First-principles data

Task: estimate the WC result for Pb substituting for Nb in C15 NbCo2 in Fd-3m (1 in 8).
Answer: density of states within about 0.4 eV of the Fermi level 1.479 states/eV per atom

Task: estimate the PET-OMat-S+D3(BJ) (machine-learned potential) result for Cs4Na2Li2Te3Se in Fmm2.
Answer: bulk modulus 18 GPa